Calculated properties

all-electron r2SCAN ΔSCF on r2SCAN+rVV10 geometries run on gaseous ethanol (EtOH), O atom (bonded to H and C), free molecule finished: O 1s binding energy shift relative to O bonded to 2 H in gas-phase H₂O = -1.12 eV
detailed balance with unit sticking on optB88-vdW//rev-vdW-DF2 run on BH3 adsorbed on Pt(111) (remark: the same calculation in rev-vdW-DF2 missed its lab check on binding energies) finished: log10 k_des (s⁻¹) at 200 °C = -5.9, log10 k_des (s⁻¹) at 300 °C = -2.0, log10 k_des (s⁻¹) at 400 °C = 0.8